Calculated properties

LC-ωPBE-D3(BJ)/SMD//B3LYP-D4 run on reaction in which H2O2 oxidises the Ge–Ge bond of the germanium model fragment GeHF2-GeH3 in an aqueous medium, 1 M etchant, +3 explicit H2O, multi-step oxidation (remark: this method missed its lab check) finished: ΔGRC relative to isolated reactants (T = 25 °C) = 28.1 kJ mol⁻¹, ΔG(separated reactants → TS1) for Ge-O formation with 2 H transfers at 25 °C = 63.6 kJ mol⁻¹, Gibbs free energy of the intermediate (adduct) relative to the separated reactants at 25 °C = 49.9 kJ mol⁻¹, G(TS2) − G(separated reactants) for Ge–O bond making, Ge–Ge and O–O bond breaking and H transfer at 25 °C = 140.4 kJ mol⁻¹, Gibbs energy ΔG of the post-reactive complex relative to the reactants at infinite separation (25 °C) = -351.3 kJ mol⁻¹
PBE0-D3(BJ)/SMD//B3LYP-D4 run on HF-induced Si–N bond breaking in water at the Si(OH)-NH vertex of a Si4(NH)6 cage that represents silicon nitride and carries H at its remaining vertices, 3 additional explicit water molecules, 1 M etchant, associative mechanism (remark: this method missed its lab check) finished: ΔGRC relative to isolated reactants (T = 25 °C) = -11.6 kJ mol⁻¹, first transition-state free energy referenced to the reactants at infinite separation (silicon–fluorine bond formation, 25 °C) = 13.7 kJ mol⁻¹, Gibbs free energy of the intermediate (adduct) relative to the separated reactants at 25 °C = -44.7 kJ mol⁻¹, relative free energy of TS2 at 25 °C (Si-N cleavage, separated reactants taken as zero) = -40.2 kJ mol⁻¹, Gibbs energy ΔG of the post-reactive complex relative to the reactants at infinite separation (25 °C) = -110.6 kJ mol⁻¹
DLPNO-CCSD(T)/CBS//B3LYP-D4 plus ωB97M-V/SMD solvation run on scission of the boron–fluorine bond of the anion [B(OH)2F-F]⁻ by aqueous OH⁻, dissociative mechanism, 3 additional explicit waters, etchant concentration 1 mol/L (remark: this method missed its lab check; continuum solvation is poor at so high a charge) finished: ΔGRC relative to isolated reactants (T = 25 °C) = 32.8 kJ mol⁻¹, Gibbs energy of the first transition state relative to the separated reactants (B-F breaks, 25 °C) = 70.9 kJ/mol, intermediate-state free energy ΔG measured from the separate reactants at 25 °C (bond ruptured, nothing bound in its place) = 37.7 kJ mol⁻¹, ΔG‡ of TS2 (B–O bond making with H transfer, 25 °C) measured from the separated reactants = 84.5 kJ mol⁻¹, Gibbs energy ΔG of the post-reactive complex relative to the reactants at infinite separation (25 °C) = 2.0 kJ mol⁻¹
ωB97M-V/SMD//B3LYP-D4 run on aqueous oxidation of the Si-H bond of Si(SiH3)3-H (a cluster model of silicon) by H2O2 with F⁻, 3 additional explicit water molecules, 1 M preassociated etchant, stepwise oxidation (remark: this method missed its lab check) finished: ΔGRC relative to isolated reactants (T = 25 °C) = 23.6 kJ mol⁻¹, first transition-state free energy referenced to the reactants at infinite separation (silicon–fluorine bond formation, 25 °C) = 70.2 kJ mol⁻¹, Gibbs free energy of the intermediate (adduct) relative to the separated reactants at 25 °C = 50.5 kJ mol⁻¹, ΔG(TS2) vs. separated reactants (O–H formation, Si–H and O–O scission, H transfer, 25 °C) = 127.4 kJ mol⁻¹, Gibbs energy ΔG of the post-reactive complex relative to the reactants at infinite separation (25 °C) = -380.1 kJ mol⁻¹
LC-ωPBE-D3(BJ)/SMD//B3LYP-D4 run on aqueous cleavage of the Si-H bond of SiH-H on an edge of a ten-atom cage cut from silicon and capped with H, as on a (100) face (a cluster model of silicon) by OH⁻, 3 additional explicit water molecules, 1 M etchant, associative mechanism (remark: this method missed its lab check) finished: ΔGRC relative to isolated reactants (T = 25 °C) = 30.1 kJ mol⁻¹, first transition-state free energy referenced to the reactants at infinite separation (silicon–oxygen bond formation, 25 °C) = 59.1 kJ mol⁻¹, relative free energy ΔG of the adduct IM1 at 25 °C (separated reactants taken as zero) = 42.4 kJ mol⁻¹, relative free energy of TS2 at 25 °C (Si-H cleavage, separated reactants taken as zero) = 73.9 kJ mol⁻¹, G(INT2) − G(separated reactants) at 25 °C (bond broken, new group on the center) = 56.8 kJ mol⁻¹, Gibbs energy ΔG of the post-reactive complex relative to the reactants at infinite separation (25 °C) = -55.6 kJ mol⁻¹
ωB97M-V/C-PCM//B3LYP-D4 run on Ge–F hydrolysis of [GeF4-F]⁻ (aq, HF-assisted), 3 additional explicit water molecules, 1 M etchant, associative mechanism (remark: this method missed its lab check) finished: ΔGRC relative to isolated reactants (T = 25 °C) = 32.7 kJ mol⁻¹, first transition-state free energy referenced to the reactants at infinite separation (germanium–oxygen bond formation, 25 °C) = 35.6 kJ mol⁻¹, Gibbs free energy of the intermediate (adduct) relative to the separated reactants at 25 °C = -10.8 kJ mol⁻¹, relative Gibbs energy of TS2 at 25 °C (Ge-F cleavage and 4 H transfers, separated reactants set to zero) = 49.7 kJ mol⁻¹, Gibbs energy ΔG of the post-reactive complex relative to the reactants at infinite separation (25 °C) = 35.1 kJ mol⁻¹
ωB97M-V/C-PCM//B3LYP-D4 run on Si-H cleavage reaction between the OH⁻ anion and SiGe in aqueous media (cluster model: Si(GeH3)2F-H), 3 additional explicit water molecules, 1 M etchant, associative mechanism (remark: this method missed its lab check) finished: ΔGRC relative to isolated reactants (T = 25 °C) = 36.7 kJ mol⁻¹, Gibbs free energy of the intermediate (adduct) relative to the separated reactants at 25 °C = -33.7 kJ mol⁻¹, Gibbs energy ΔG of the second TS (silicon–hydrogen bond cleavage and 2 hydrogen transfers) relative to the separate reactants at 25 °C = 24.3 kJ mol⁻¹, Gibbs energy ΔG of the post-reactive complex relative to the reactants at infinite separation (25 °C) = -102.3 kJ mol⁻¹
r2SCAN-D4/SMD//B3LYP-D4 run on silicon–hydrogen bond cleavage by the HF2⁻ ion in water for silicon modeled as a SiH2(SiH3)-H cluster, 3 additional explicit water molecules, 1 M etchant, associative mechanism (remark: this method missed its lab check) finished: ΔGRC relative to isolated reactants (T = 25 °C) = 28.7 kJ mol⁻¹, ΔG(separated reactants → TS1) for Si-F formation with 2 H transfers at 25 °C = 62.1 kJ mol⁻¹, Gibbs free energy of the intermediate (adduct) relative to the separated reactants at 25 °C = 58.5 kJ mol⁻¹, ΔG(TS2, Si–H cleavage + H transfer) vs. separated reactants at 25 °C = 62.3 kJ mol⁻¹, Gibbs energy ΔG of the post-reactive complex relative to the reactants at infinite separation (25 °C) = -50.8 kJ mol⁻¹
PBE0-D3(BJ)/SMD//B3LYP-D4 run on the aqueous cleavage of the Si-Si bond of Si(OH)3-SiH3 (a cluster model of silicon) by HF, no further explicit waters, etchant at 1 mol/L, direct path with no adduct (remark: this method missed its lab check) finished: ΔGRC relative to isolated reactants (T = 25 °C) = 3.4 kJ mol⁻¹, Gibbs energy of the transition state relative to the separated reactants (Si-F forms, Si-Si breaks and H transfer, 25 °C) = 159.6 kJ/mol, Gibbs energy ΔG of the post-reactive complex relative to the reactants at infinite separation (25 °C) = -118.4 kJ mol⁻¹
LC-ωPBE-D3(BJ)/SMD//B3LYP-D4 run on water-induced Si–Si bond scission in the SiHF2-SiH3 cluster model of silicon in aqueous solution, neat H₂O, associative path, 3 added explicit H₂O (remark: this method missed its lab check) finished: ΔGRC relative to isolated reactants (T = 25 °C) = 19.0 kJ mol⁻¹, ΔG(separated reactants → TS1) for Si-O formation with 2 H transfers at 25 °C = 43.5 kJ mol⁻¹, Gibbs free energy of the intermediate (adduct) relative to the separated reactants at 25 °C = 21.2 kJ mol⁻¹, ΔG(TS2) vs. separated reactants (Si–Si cleavage, 3 H transfers, 25 °C) = 96.0 kJ mol⁻¹, Gibbs energy ΔG of the post-reactive complex relative to the reactants at infinite separation (25 °C) = -97.4 kJ mol⁻¹
ωB97M-V/SMD//B3LYP-D4 run on oxidation of GeH(SiH3)2–SiH3 (SiGe model cluster) at the Ge–Si bond by CH3COOOH(aq), oxidation by a one-step mechanism, 1 mol dm⁻³ etchant, 3 explicit water molecules added (remark: this method missed its lab check) finished: ΔGRC relative to isolated reactants (T = 25 °C) = 21.4 kJ mol⁻¹, Gibbs energy of the transition state relative to the separated reactants (Ge-O forms, Si-O forms, Ge-Si breaks, O-O breaks and H transfer, 25 °C) = 112.0 kJ/mol, Gibbs energy ΔG of the post-reactive complex relative to the reactants at infinite separation (25 °C) = -393.4 kJ mol⁻¹
PBE0-D3(BJ)/SMD//B3LYP-D4 run on wet chemical oxidation of the Si-Si bond in silicon (cluster model Si(OH)3-SiH3) by aqueous ClO⁻, oxidation by a one-step mechanism, 1 mol dm⁻³ etchant, 3 explicit water molecules added (remark: this method missed its lab check) finished: ΔGRC relative to isolated reactants (T = 25 °C) = 4.9 kJ mol⁻¹, Gibbs energy of the transition state relative to the separated reactants (2 Si-O bonds form, Si-Si breaks and O-Cl breaks, 25 °C) = 40.5 kJ/mol, Gibbs energy ΔG of the post-reactive complex relative to the reactants at infinite separation (25 °C) = -501.2 kJ mol⁻¹
r2SCAN-D4/SMD//B3LYP-D4 run on Si(OSiH3)3-Cl + OH⁻ (aqueous Si–Cl cleavage, cluster model of residual Cl in SiO2), direct mechanism with no adduct intermediate, 3 additional explicit waters, etchant concentration 1 mol/L (remark: this method missed its lab check) finished: ΔGRC relative to isolated reactants (T = 25 °C) = 36.4 kJ mol⁻¹, ΔG‡ relative to separated reactants (Si-O forming, Si-Cl breaking, 25 °C) = 45.1 kJ mol⁻¹, Gibbs energy ΔG of the post-reactive complex relative to the reactants at infinite separation (25 °C) = -101.8 kJ mol⁻¹
ωB97M-V/C-PCM//B3LYP-D4 run on Ge-N bond-breaking reaction in wet etching of an oxidized germanium nitride surface (modeled as the cluster Ge(OH)3-NHGe(OH)3) by aqueous OH⁻, 3 additional explicit water molecules, 1 M etchant, associative mechanism (remark: this method missed its lab check) finished: ΔGRC relative to isolated reactants (T = 25 °C) = -26.9 kJ mol⁻¹, ΔG_TS1 referenced to the separate reactants (Ge–O bond making and H transfer, T = 25 °C) = -5.3 kJ mol⁻¹, relative free energy ΔG of the adduct IM1 at 25 °C (separated reactants taken as zero) = -30.9 kJ mol⁻¹, Gibbs free energy of the second transition state (H transfer) relative to the separated reactants at 25 °C = -1.7 kJ mol⁻¹, ΔG of the second intermediate vs. separated reactants (adduct, 25 °C) = -20.3 kJ mol⁻¹, G(TS3, H transfer) − G(isolated reactants) at 25 °C = -11.5 kJ mol⁻¹
ωB97M-V/C-PCM//B3LYP-D4 run on reaction of Si(NH2)2F-N(SiH3)2 (SiN cluster model) with liquid water to break the Si-N bond, neat H₂O, associative path, 3 added explicit H₂O (remark: this method missed its lab check) finished: ΔGRC relative to isolated reactants (T = 25 °C) = 27.2 kJ mol⁻¹, relative free energy ΔG of the adduct IM1 at 25 °C (separated reactants taken as zero) = 50.9 kJ mol⁻¹, G_rel of the 2nd TS (3 H transfers, T = 25 °C, zero at isolated reactants) = 73.2 kJ mol⁻¹, ΔG of the second intermediate vs. separated reactants (adduct, 25 °C) = -2.5 kJ mol⁻¹, G(TS3, H transfer) − G(isolated reactants) at 25 °C = 34.9 kJ mol⁻¹, free energy of adduct intermediate IM3 with respect to the isolated reactants at 25 °C = 36.4 kJ mol⁻¹
PBE0-D3(BJ)/SMD//B3LYP-D4 run on attack of aqueous F⁻ on the oxide of SiGe (modeled by the GeF3-OSiH3 cluster) with rupture of the Ge–O bond, 3 additional explicit water molecules, 1 M etchant, associative mechanism (remark: this method missed its lab check) finished: ΔGRC relative to isolated reactants (T = 25 °C) = 41.0 kJ mol⁻¹, relative free energy ΔG of the adduct IM1 at 25 °C (separated reactants taken as zero) = -50.5 kJ mol⁻¹, relative free energy ΔG of transition state 2 (Ge–F bond making accompanied by 3 H transfers) at 25 °C with the separated reactants taken as zero = -29.2 kJ mol⁻¹, ΔG of the second intermediate vs. separated reactants (adduct, 25 °C) = -73.3 kJ mol⁻¹, ΔG‡ of TS3 (step with 2 H transfers) with respect to the separated reactants at 25 °C = -50.4 kJ mol⁻¹, free energy of adduct intermediate IM3 with respect to the isolated reactants at 25 °C = -57.3 kJ mol⁻¹
LC-ωPBE-D3(BJ)/SMD//B3LYP-D4 run on Si–N bond-breaking reaction between H2SO4 and Si(NH2)3-N(SiH3)2 (silicon nitride in the cluster approximation) under aqueous conditions, associative mechanism, 3 additional explicit waters, preformed etchant complex at 1 mol/L (remark: this method missed its lab check) finished: ΔGRC relative to isolated reactants (T = 25 °C) = -36.7 kJ mol⁻¹, first transition-state free energy referenced to the reactants at infinite separation (silicon–oxygen bond formation, 25 °C) = -23.3 kJ mol⁻¹, relative free energy ΔG of the adduct IM1 at 25 °C (separated reactants taken as zero) = -52.3 kJ mol⁻¹, ΔG of the second intermediate vs. separated reactants (adduct, 25 °C) = -98.8 kJ mol⁻¹, G(TS3, H transfer) − G(isolated reactants) at 25 °C = -97.4 kJ mol⁻¹, free energy of adduct intermediate IM3 with respect to the isolated reactants at 25 °C = -99.8 kJ mol⁻¹
ωB97M-V/C-PCM//B3LYP-D4 run on Si-Si scission by OH⁻(aq) (Si model cluster: Si(SiH3)2(OH)-SiH3), 1 further explicit water, etchant at 1 mol/L, associative path (remark: this method missed its lab check; with so few waters the separated reactants lie too high, so the etchant seems too reactive) finished: ΔGRC relative to isolated reactants (T = 25 °C) = -50.9 kJ mol⁻¹, ΔG_TS1 referenced to the separate reactants (Si–O bond making and H transfer, T = 25 °C) = 5.0 kJ mol⁻¹, relative free energy ΔG of the adduct IM1 at 25 °C (separated reactants taken as zero) = -37.2 kJ mol⁻¹, Gibbs energy change from the separated reactants to transition state 2 (Si–Si bond scission) at 25 °C = -23.4 kJ mol⁻¹, G(INT2) − G(separated reactants) at 25 °C (bond broken, new group on the center) = -47.2 kJ mol⁻¹, G(TS3, H transfer) − G(isolated reactants) at 25 °C = -31.9 kJ mol⁻¹
PBE0-D3(BJ)/SMD//B3LYP-D4 run on breaking of the Si-N bond by HF2⁻(aq) in SiN_x modeled as the cluster Si(OH)2F-NHSiH3, 3 additional explicit water molecules, 1 M etchant, associative mechanism (remark: this method missed its lab check) finished: ΔGRC relative to isolated reactants (T = 25 °C) = 3.2 kJ mol⁻¹, ΔG_TS1 referenced to the separate reactants (Si–F bond making and H transfer, T = 25 °C) = 37.2 kJ mol⁻¹, relative free energy ΔG of the adduct IM1 at 25 °C (separated reactants taken as zero) = 9.0 kJ mol⁻¹, G_rel of the 2nd TS (2 H transfers, T = 25 °C, zero at isolated reactants) = 25.5 kJ mol⁻¹, ΔG of the second intermediate vs. separated reactants (adduct, 25 °C) = -3.4 kJ mol⁻¹, ΔG(separated reactants → Si-N cleavage TS3) at 25 °C = -1.1 kJ mol⁻¹
LC-ωPBE-D3(BJ)/SMD//B3LYP-D4 run on breaking of the Sn-O bond in a cluster model of SnO2, Sn(OH)3-OSn(OH)3, on reaction with F⁻ in the aqueous phase, 1 further explicit water, etchant at 1 mol/L, a path on which the metal first binds the new group (remark: this method missed its lab check; includes the metal's uptake of water; the metal may hold too few waters; with so few waters the separated reactants lie too high, so the etchant seems too reactive; forms with a further bridge, which can be much lower, were left out) finished: ΔGRC relative to isolated reactants (T = 25 °C) = -43.7 kJ mol⁻¹, ΔG(INT1) at 25 °C relative to separated reactants (scissile bond intact, incoming non-water ligand coordinated to the metal) = -88.4 kJ mol⁻¹, Gibbs free energy of the second transition state (H transfer) relative to the separated reactants at 25 °C = -40.5 kJ mol⁻¹, second-intermediate free energy referenced to the free reactants (bond not yet broken, entering group other than water bonded to the metal, 25 °C) = -106.0 kJ mol⁻¹, ΔG(separated reactants → Sn-O cleavage TS3) at 25 °C = -36.0 kJ mol⁻¹, Gibbs energy ΔG of the post-reactive complex relative to the reactants at infinite separation (25 °C) = -39.8 kJ mol⁻¹
ωB97M-V/SMD//B3LYP-D4 run on the aqueous cleavage of the Si-Si bond of Si(SiH3)(OH)2-SiH3 (a cluster model of silicon) by H2F3⁻, 3 further explicit waters, etchant at 1 mol/L, associative path (remark: this method missed its lab check) finished: ΔGRC relative to isolated reactants (T = 25 °C) = 12.5 kJ mol⁻¹, ΔG(separated reactants → TS1) for Si-F formation with 3 H transfers at 25 °C = 42.9 kJ mol⁻¹, Gibbs free energy of the intermediate (adduct) relative to the separated reactants at 25 °C = 30.2 kJ mol⁻¹, ΔG(TS2) vs. separated reactants (Si–Si cleavage, 4 H transfers, 25 °C) = 48.4 kJ mol⁻¹, Gibbs energy ΔG of the post-reactive complex relative to the reactants at infinite separation (25 °C) = -121.4 kJ mol⁻¹
ωB97M-V/SMD//B3LYP-D4 run on breaking of the Ge-O bond in a cluster model of GeO2, GeCl(OH)2-OGeH3, by HF with H3O⁺ participation in the aqueous phase, associative mechanism, 3 additional explicit waters, preformed etchant complex at 1 mol/L (remark: this method missed its lab check) finished: ΔGRC relative to isolated reactants (T = 25 °C) = 26.5 kJ mol⁻¹, ΔG_TS1 referenced to the separate reactants (Ge–F bond making and H transfer, T = 25 °C) = 37.6 kJ mol⁻¹, relative free energy ΔG of the adduct IM1 at 25 °C (separated reactants taken as zero) = 20.5 kJ mol⁻¹, ΔG of the second intermediate vs. separated reactants (adduct, 25 °C) = -1.8 kJ mol⁻¹, ΔG(separated reactants → Ge-O cleavage TS3) at 25 °C = 24.0 kJ mol⁻¹, Gibbs energy ΔG of the post-reactive complex relative to the reactants at infinite separation (25 °C) = 13.8 kJ mol⁻¹
ωB97M-V/SMD//B3LYP-D4 run on the aqueous cleavage of the Ti-O bond of TiF3-OTi(OH)3 (a cluster model of TiO2) by acid hydrolysis with H3O⁺, 3 further explicit waters, etchant at 1 mol/L, hydrolysis (remark: this method missed its lab check; probably too high, as the hydronium must stay beside the bond; includes the metal's uptake of water; the metal may hold too few waters; forms with a further bridge, which can be much lower, were left out) finished: ΔGRC relative to isolated reactants (T = 25 °C) = -15.9 kJ mol⁻¹, ΔG‡ (Ti–O cleavage, 25 °C, vs. separated reactants) = 41.5 kJ mol⁻¹, Gibbs energy ΔG of the post-reactive complex relative to the reactants at infinite separation (25 °C) = 35.2 kJ mol⁻¹
PBE0-D3(BJ)/SMD//B3LYP-D4 run on wet chemical oxidation of the Si-Si bond in silicon (cluster model Si(SiH3)2(OH)-SiH3) by aqueous HO2⁻, 1 M etchant, +2 explicit H2O, multi-step oxidation (remark: this method missed its lab check) finished: ΔGRC relative to isolated reactants (T = 25 °C) = -9.3 kJ mol⁻¹, first transition-state free energy referenced to the reactants at infinite separation (silicon–oxygen bond formation, 25 °C) = 24.1 kJ mol⁻¹, Gibbs free energy of the intermediate (adduct) relative to the separated reactants at 25 °C = 11.0 kJ mol⁻¹, G(TS2) − G(separated reactants) for Si–O bond making, Si–Si and O–O bond breaking and H transfer at 25 °C = 12.0 kJ mol⁻¹, Gibbs energy ΔG of the post-reactive complex relative to the reactants at infinite separation (25 °C) = -508.2 kJ mol⁻¹
PBE0-D3(BJ)/SMD//B3LYP-D4 run on the aqueous cleavage of the In-N bond of [In(OH)3-NH2]⁻ (a cluster model of InN in an alkali) by H2O2 (keeping its O-O bond), 3 further explicit waters, etchant at 1 mol/L, a path on which the metal first binds the new group (remark: this method missed its lab check; includes the metal's uptake of water; the metal may hold too few waters) finished: ΔGRC relative to isolated reactants (T = 25 °C) = -64.0 kJ mol⁻¹, ΔG(separated reactants → TS1) for In-O formation with 2 H transfers at 25 °C = -44.4 kJ mol⁻¹, ΔG(INT) relative to isolated reactants (bond unbroken, new metal-bound group other than H₂O, T = 25 °C) = -63.4 kJ mol⁻¹, relative free energy of TS2 at 25 °C (In-N cleavage, separated reactants taken as zero) = -30.1 kJ mol⁻¹, Gibbs energy ΔG of the post-reactive complex relative to the reactants at infinite separation (25 °C) = -44.1 kJ mol⁻¹
LC-ωPBE-D3(BJ)/SMD//B3LYP-D4 run on Si-C bond breaking by aqueous F⁻/NH4⁺ etchant in the Si(OSiH3)3-CH3 cluster model of low-k carbon-doped oxide, with 3 extra waters treated explicitly, 1 mol L⁻¹ preassembled etchant, direct pathway involving no adduct (remark: this method missed its lab check) finished: ΔGRC relative to isolated reactants (T = 25 °C) = 35.2 kJ mol⁻¹, Gibbs energy of the transition state relative to the separated reactants (Si-F forms, Si-C breaks and H transfer, 25 °C) = 187.5 kJ/mol, Gibbs energy ΔG of the post-reactive complex relative to the reactants at infinite separation (25 °C) = -53.2 kJ mol⁻¹
PBE0-D3(BJ)/SMD//B3LYP-D4 run on breaking of the Si-Ge bond in a cluster model of SiGe, SiH(SiH3)2-GeH3, on reaction with F⁻ in the aqueous phase, 3 additional explicit water molecules, 1 M etchant, associative mechanism (remark: this method missed its lab check) finished: ΔGRC relative to isolated reactants (T = 25 °C) = 33.0 kJ mol⁻¹, first transition-state free energy referenced to the reactants at infinite separation (silicon–fluorine bond formation, 25 °C) = 61.4 kJ mol⁻¹, relative free energy ΔG of the adduct IM1 at 25 °C (separated reactants taken as zero) = 56.5 kJ mol⁻¹, G(INT2) − G(separated reactants) at 25 °C (bond broken, new group on the center) = 87.2 kJ mol⁻¹, Gibbs free energy of TS3 (Si–O bond formation with H transfer) relative to the separated reactants at 25 °C = 103.9 kJ mol⁻¹, Gibbs energy ΔG of the post-reactive complex relative to the reactants at infinite separation (25 °C) = 21.2 kJ mol⁻¹
ωB97M-V/C-PCM//B3LYP-D4 run on In silicate In-O scission by OH⁻ (In(OH)2(H2O)-OSi(OH)3 cluster, aqueous phase), hydrolysis in 1 M etchant with 3 extra explicit solvent waters (remark: this method missed its lab check; includes the metal's uptake of water; the metal may hold too few waters; forms with a further bridge, which can be much lower, were left out) finished: ΔGRC relative to isolated reactants (T = 25 °C) = -82.3 kJ mol⁻¹, ΔG‡ (In–O cleavage, 25 °C, vs. separated reactants) = -57.1 kJ mol⁻¹, Gibbs energy ΔG of the post-reactive complex relative to the reactants at infinite separation (25 °C) = -58.6 kJ mol⁻¹
ωB97M-V/C-PCM//B3LYP-D4 run on the aqueous cleavage of the Si-H bond of Si(OSiH3)(SiH3)2-H (a cluster model of silicon's native oxide) by OH⁻, 3 further explicit waters, etchant at 1 mol/L, associative path (remark: this method missed its lab check) finished: ΔGRC relative to isolated reactants (T = 25 °C) = 43.1 kJ mol⁻¹, Gibbs free energy of the intermediate (adduct) relative to the separated reactants at 25 °C = 3.4 kJ mol⁻¹, Gibbs energy ΔG of the second TS (silicon–hydrogen bond cleavage and 2 hydrogen transfers) relative to the separate reactants at 25 °C = 29.1 kJ mol⁻¹, Gibbs energy ΔG of the post-reactive complex relative to the reactants at infinite separation (25 °C) = -93.1 kJ mol⁻¹
ωB97M-V/SMD//B3LYP-D4 run on the aqueous cleavage of the Si-O bond of Si(NHSiH3)(OSiH3)(OH)-OSiH3 (a cluster model of silicon oxynitride) by H3PO4, 3 further explicit waters, etchant at 1 mol/L, associative path (remark: this method missed its lab check) finished: ΔGRC relative to isolated reactants (T = 25 °C) = 35.8 kJ mol⁻¹, relative free energy ΔG of the adduct IM1 at 25 °C (separated reactants taken as zero) = 1.6 kJ mol⁻¹, ΔG of the second intermediate vs. separated reactants (adduct, 25 °C) = 58.8 kJ mol⁻¹, ΔG(separated reactants → Si-O cleavage TS3) at 25 °C = 65.9 kJ mol⁻¹, Gibbs energy ΔG of the post-reactive complex relative to the reactants at infinite separation (25 °C) = 27.0 kJ mol⁻¹
ωB97M-V/C-PCM//B3LYP-D4 run on splitting of the Si–O linkage of Si(NH2)(OH)2-OSiH3 (a molecular model of silicon oxynitride) by a molecule of H3PO4 in aqueous media, 3 additional explicit water molecules, 1 M etchant, associative mechanism (remark: this method missed its lab check) finished: ΔGRC relative to isolated reactants (T = 25 °C) = -1.7 kJ mol⁻¹, relative free energy ΔG of the adduct IM1 at 25 °C (separated reactants taken as zero) = -35.7 kJ mol⁻¹, ΔG of the second intermediate vs. separated reactants (adduct, 25 °C) = 28.1 kJ mol⁻¹, ΔG(separated reactants → Si-O cleavage TS3) at 25 °C = 34.8 kJ mol⁻¹, Gibbs energy ΔG of the post-reactive complex relative to the reactants at infinite separation (25 °C) = 21.1 kJ mol⁻¹
ωB97M-V/SMD//B3LYP-D4 run on aqueous cleavage of the P-O bond of [PH(O)2-OCH2CH3]⁻ by OH⁻, 3 additional explicit water molecules, 1 M etchant, associative mechanism (remark: this method missed its lab check; continuum solvation is poor at so high a charge) finished: ΔGRC relative to isolated reactants (T = 25 °C) = 27.2 kJ mol⁻¹, Gibbs free energy of the intermediate (adduct) relative to the separated reactants at 25 °C = 117.1 kJ mol⁻¹, Gibbs energy ΔG of the post-reactive complex relative to the reactants at infinite separation (25 °C) = -21.9 kJ mol⁻¹